| Formula | Case | Functional | Remark | Internuclear distance of the oxygen-gallium bond [Å] | Bond length between surface O and adsorbate Ta [Å] |
|---|---|---|---|---|---|
| bare a-InGaZnO4 surface | surface O atom (bonded to Ga, and to Ta of the adsorbate; 0.4 Å above the adsorbate-free surface's top heavy atom) beside intact adsorbed Ta(NMe2)5, 0.86 nm⁻² coverage | r²SCAN+rVV10 | one small patch, and a learned potential made the glass; partly dissociated, with a bond stretched by over 18%; at best metastable, as a reacted form is lower; a bond of the surface opens | 1.81 | 1.92 |